Calculated properties

When the gas-phase ion-pair dissociation e⁻ + ScCl3 → ScCl2⁺ + Cl⁻ + e⁻ is calculated with B2GP-PLYP-D3(BJ)//ωB97X-D3(BJ) (remark: not checked against measurements), the thermochemical threshold energy at 0 K is 8.81 eV.
We ran HSE06 ΔSCF on r2SCAN+rVV10 geometries on an N atom (bonded to 2 C and Hf) of intact adsorbed Hf(NMe2)4 on bare amorphous InGaZnO4 (coverage 0.86 per nm²) (remark: not checked against measurements; one small patch, and a learned potential made the glass; partly dissociated, with a bond stretched by over 18%) and found that its core-level N 1s binding-energy shift (relative to N bonded to 2 C and Hf in gaseous Hf(NMe2)4) is 0.68 eV.
We ran optB88-vdW//rev-vdW-DF2 on CN adsorbed on Al/Sc-terminated Al3Sc(111) (1.16 nm² surface supercell) (remark: not checked against measurements; the surface itself rearranges; at best metastable in rev-vdW-DF2; may be far too high, as forms that rebuild the surface were set aside) and found that its mean formation energy per adsorbate (10.3 per nm², against CH4(g), NH3(g) and H2(g)) is 2.10 eV.
We ran r2SCAN+rVV10//rev-vdW-DF2 on the reaction MoI4(g) → Mo(s) + 4 I(g) (remark: this method missed its lab check, putting depositions too far uphill) and found that its electronic reaction energy is 5.72 eV, its reaction free energy with each gas at 1 bar (200 °C) is 4.37 eV, its reaction free energy with each gas at 1 bar (300 °C) is 4.09 eV and its reaction free energy with each gas at 1 bar (400 °C) is 3.80 eV.
We ran LAK on r2SCAN geometries on an In atom (bonded to 6 O; 3.61 Å from the defect) at an O vacancy (charge 0; the missing O was bonded to 4 In; nearest metals In at 1.9 Å, In at 2.0 Å, In at 2.6 Å, In at 2.6 Å and In at 3.6 Å) in amorphous In-Ga-Zn oxide (In:Ga:Zn = 3:1:1) (remark: such values missed their lab check, which had only other elements; a learned potential made the glass) and found that its quadrupole coupling C_Q of ¹¹⁵In is -168 MHz.
When the elementary step AlH3Cl* + TaCl4* → TaHCl4* + AlH2Cl* on Al-terminated Al3Ta(110) is calculated with rev-vdW-DF2 (remark: this method puts whole depositions too far uphill; the program warned about an electronic state), the reaction energy (each species adsorbed separately) is 0.20 eV.
We ran ωB97M-V//ωB97X-D3(BJ) on the gas-phase dissociation GeCl(OMe)⁻ → GeCl + OCH3⁻ (remark: not checked against measurements) and found that its dissociation energy at 0 K is 3.17 eV.
When a bilayer of MoSSe (S-Mo-Se from the bottom) on MoSSe (Se-Mo-S from the bottom) in AbA CbC stacking (stacking written from the bottom layer up, anion sites capitalized) is calculated with r2SCAN+rVV10 (remark: not checked against measurements), the valence band maximum relative to the vacuum above (at Γ) is -4.895 eV, the share of the valence band maximum on layer 1 from the bottom is 50 %, the share of the valence band maximum on layer 2 from the bottom is 50 %, the conduction band minimum relative to the vacuum above (at K) is -3.837 eV, the share of the conduction band minimum on layer 1 from the bottom is 50 % and the share of the conduction band minimum on layer 2 from the bottom is 50 %.
When an O atom (bonded to 4 In at 2.11 to 2.64 Å) in amorphous 4:1:1 indium-gallium-zinc oxide (no defects, quench #4) is calculated with LAK on r2SCAN geometries (remark: such values missed their lab check; a learned potential made the glass), the quadrupole coupling C_Q of ¹⁷O is -2.00 MHz.
When a shorted capacitor of wurtzite GaN (0001) between C-ended TiC(111) electrodes (8 cation planes thick, rock-salt TiC strained to fit the film, single domain, at the interface that the polarization points toward) is calculated with r2SCAN+rVV10 (remark: not checked against measurements; an interface reacted; the film reconstructed here), the areal density of contacts from the film's N to the electrode's Ti is 34.2 per nm², the shortest length of contacts from the film's N to the electrode's Ti is 2.19 Å and the mean length of contacts from the film's N to the electrode's Ti is 2.26 Å.
We ran r2SCAN+rVV10 on initially bare Al(110), after adsorbing 6.7 N per nm² (0.90 nm² cell) (remark: a rebuilt layer, which a real surface needn't reach; from a provisional projection) and found that its mean ICOHP of the intact back bonds to Al before the modification (surface Al bonded to 1 N of the added atoms) is -1.75 eV and its mean ICOHP of the intact back bonds to Al after the modification (surface Al bonded to 1 N of the added atoms) is -1.64 eV.
When reacted TiBr4 (split into Br3Ti (on Si) and Br (on Si)) on clean (100) surface of silicon with p(2×2) ordering of buckled dimers (at a coverage of 0.85/nm²) is calculated with r2SCAN on r2SCAN+rVV10 geometries (remark: other products may be lower), the shift of the vacuum level by the adsorbate (relative to the adsorbate-free surface) is 0.06 eV.
When the reaction SiClBrI(g) → SiClBr(g) + I(g) is calculated with ωB97M-V//ωB97X-D3(BJ) (remark: not checked against measurements), the bond dissociation energy at 0 K is 1.21 eV.
We ran r2SCAN + Landauer transport on the fcc Au(111) / fcc Cu(111) junction (listed from the bottom up, matched at 3:4 surface cells, strained by up to 0.1%, each crystal's close-packed rows turned from the last one's by 30°) (remark: this method missed its lab check; an idealized interface) and found that its specific resistance is 0.266 fΩ m², its mean electron reflection probability (incident from the lower Au) is 9.15 %, its mean electron reflection probability (incident from the upper Cu) is 31.6 % and its Landauer conductance per area is 0.7640 ×10¹⁵ S/m².
When the conversion of adsorbed Hf(NH)Br2 to adsorbed Hf(HBr)NBr on the Hf/N-terminated HfN(100) surface is calculated with r2SCAN+rVV10//rev-vdW-DF2 (remark: the same calculation in rev-vdW-DF2 missed its lab check; the program warned about an electronic state; probably too high; only an estimate, as no saddle converged), the activation barrier from the adsorbed reactant is 3.31 eV.
When an In atom (bonded to 5 O; to 6 O without the defect; 2.12 Å from the defect) at an O vacancy (charge 0; the missing O was bonded to 1 In, 1 Ga and 2 Zn; nearest metals Zn at 1.6 Å, Zn at 1.7 Å, In at 2.1 Å, Ga at 2.9 Å and Ga at 3.7 Å) in amorphous In-Ga-Zn oxide (In:Ga:Zn = 1:1:2) is calculated with HSE06 on r2SCAN geometries (remark: such values missed their lab check, which had only other elements; a learned potential made the glass; includes a lasting rearrangement of the glass), the quadrupole coupling C_Q of ¹¹⁵In is -353 MHz.
We ran rev-vdW-DF2 on the reaction C2H2* + O* → CHC* + OH* on the Pt(111) surface (remark: this method missed its lab check) and found that its activation barrier from the separately adsorbed reactants is 1.45 eV.
We ran LDA on Zn/O co-substituted wurtzite Al0.67Sc0.33N (2.08% of cation sites Zn, 2.08% of anion sites O) (cell and ions relaxed to zero stress, single Al31Sc16ZnN47O SQS cell) (remark: the same calculation in r2SCAN+rVV10 missed its lab check) and found that its electromechanical coupling kt² is 30.5 %.
We ran r2SCAN+rVV10 on tetragonal (P42/nmc) ZrO2 co-doped with 3.12 at.% Sc and 3.12 at.% V (cation basis) (cell and ions relaxed to zero stress, single Zr30ScVO64 SQS cell) (remark: not checked against measurements) and found that its shortest edge of the pseudocubic cell is 5.079 Å, its middle edge of the pseudocubic cell is 5.081 Å and its longest edge of the pseudocubic cell is 5.191 Å.
We ran optB88-vdW on rev-vdW-DF2 geometries on an ordered monolayer of the carboxylic acid C9H18O2 (R-COOH → RCOO* + H*, R = octyl, H* on a surface anion) on pristine anatase TiO2(101) (grafting density 3.45 molecules/nm², 2 per simulation cell) (remark: not checked against measurements; protons moved, so the layer isn't quite the equation's product) and found that its reaction energy per molecule (from the uncoated surface and the gas, negative if favourable) is -2.21 eV.
We ran r²SCAN on diamond-structure Ge (Fd-3m) in which Ga replaces 1.56% of the atoms (N_Ga = 6.8×10²⁰ cm⁻³) (periodic array of neutral dopants, at the undoped r2SCAN lattice, conduction band edge taken at L) (remark: not checked against measurements) and found that its change from spin-orbit coupling in the Fermi level's depth in the band (undoped host with as many holes in rigid bands) is 0.091 eV.
When an extra Cs atom in amorphous InGaZnO4 (Fermi level at mid-gap) is calculated with DD-PBE0 on r2SCAN geometries (remark: not checked against measurements; a learned potential made the glass), the most stable charge state is 1 e.
When an isolated pair of neutral Ar and Y atoms (lowest electronic state found, classical scattering by the repulsive part of the potential, Ar striking Y at rest, by laboratory energy) is calculated with scalar-relativistic r2SCAN (remark: not checked against measurements), the nuclear stopping cross section (at 145 eV) is 272 eV Å², the nuclear stopping cross section (at 435 eV) is 472 eV Å², the nuclear stopping cross section (at 1449 eV) is 759 eV Å² and the nuclear stopping cross section (at 4348 eV) is 1090 eV Å².
When the reaction Rh(chd)* + O* → Rh(cyclo[CH2CHCHCHCHCH])* + OH* on Rh(111) (chd: 1,3-cyclohexadiene) is calculated with rev-vdW-DF2 (remark: this method missed its lab check), the activation barrier from the separately adsorbed reactants is 0.99 eV.
We ran RPBE//r2SCAN+rVV10 on the removal of one surface atom as H2O(g) on surface obtained by adsorbing 5.1 HBr per nm² on the bare (111) face of bixbyite-structured In2O3 (surface unit cell of 1.78 nm²) (remark: not checked against measurements; a rebuilt layer, which a real surface needn't reach; an upper bound) and found that its removal energy (at the easiest site found, with any ligands taken from the surface) is 0.48 eV.
When V2GeC (P6_3/mmc, No. 194) (r2SCAN-optimized geometry) is calculated with r²SCAN, the product ρλ of resistivity and mean free path (constant mean free path, along a) is 11.6 ×10⁻¹⁶ Ω m², the product ρλ of resistivity and mean free path (constant mean free path, along c) is 11.1 ×10⁻¹⁶ Ω m² and the product ρλ of resistivity and mean free path (constant mean free path, from the conductivity's mean over directions) is 11.4 ×10⁻¹⁶ Ω m².
When the [Cu(C2H7NO)2(H2O)2]2+ cation in aqueous media (octahedral, doublet, ligand bound by 2 alcohol OH and 2 amine N, protonated at coordinated alcohol O ×2; ligand, in any protonation state: ethanolamine) is calculated with ωB97M-V/SMD//B3LYP-D4 with no outer waters, the Wiberg bond order from Cu to the ligand's amine N is 0.26, the Wiberg bond order from Cu to the ligand's alcohol OH is 0.10 and the Wiberg bond order from Cu to water is 0.10.
We ran r2SCAN-D4//ωB97X-D3(BJ) (ωB97X-V for some structures) on the vapor-phase conversion of NiCl2 into NiH(NH2)Cl2 via NH3 oxidative addition (remark: the same calculation in ωB97M-V missed its lab check on activation energies) and found that its activation enthalpy at 298 K (from separated reactants, singlet path) is 131.8 kJ/mol.
When a N dopant on an O site (N_O) in monoclinic HfO2 (P2_1/c, No. 14) (O site surrounded by 3 Hf atoms averaging 2.08 Å away, m_tot(q = +3) = 0 μB, m_tot(q = +2) = 1 μB, q = +2 not in its ground-state configuration) is calculated with r²SCAN (remark: one charge is never the lowest (negative U)), the mass-weighted displacement ΔQ between the charge states (+3/+2) is 5.02 amu^½ Å and the largest displacement of an atom between the charge states (+3/+2) is 0.75 Å.
When the aqueous cleavage of the Si-O bond of Si(OH)3-OZr(OH)3 (a cluster model of a silicate of Zr) by F⁻ (3 further explicit waters, etchant at 1 mol/L, associative path) is calculated with PBE0-D3(BJ)/SMD//B3LYP-D4 (remark: this method missed its lab check; the metal has fewer neighbors than in many solids, so may react far more easily than its film; the metal may hold too few waters; forms with a further bridge, which can be much lower, were left out), the Gibbs energy barrier at 25 °C (largest rise from the reactants or any minimum reached first) is 77.0 kJ/mol and the log10 of the Eyring rate per bond in s⁻¹ (25 °C, 1 mol/L of etchant) is -0.7.
We ran PBEsol ΔSCF on HSE06 geometries on a Si atom (bonded to 4 Si at 2.36 to 2.43 Å; 0.5 Å into the Si from the interface) in a stack of SiO2 on Si(001) under 1.5% biaxial tension (remark: atoms' shifts narrowly missed their lab check; one small model of the interface; the frozen core made Si's shifts 12% too large in test molecules) and found that its core-level Si 2p binding-energy shift (relative to the mean line inside the Si) is 0.04 eV, its initial-state part of the Si 2p shift (relative to the mean line inside the Si) is -0.09 eV and its final-state (screening) part of the Si 2p shift (relative to the mean line inside the Si) is 0.13 eV.
We ran DD-PBE0 on N on O's site in amorphous In-Ga-Zn oxide (In:Ga:Zn = 2:1:3) (remark: a learned potential made the glass; not checked against measurements, and a related check on crystals missed; a single hole may be bound too weakly) and found that its standard deviation over sites of the transition level (+1/0) is 0.33 eV, its standard deviation over sites of the transition level (0/-1) is 0.43 eV, its standard deviation over sites of the transition level above valence band (+1/0) is 0.31 eV and its standard deviation over sites of the transition level above valence band (0/-1) is 0.41 eV.